Calculated properties

compound & method & remark & Ge 3d5/2 core-level binding energy of an interior atom about 4 Å below the surface (relative to vacuum, calibrated against one experimental peak) [eV] \\
\hline
bare Ge(111), with adatoms and rest atoms (2×2) & HSE06 ΔSCF on r2SCAN+rVV10 geometries & the real surface's full reconstruction is left out; a 3p hole stands in for the 3d one & 33.83 \\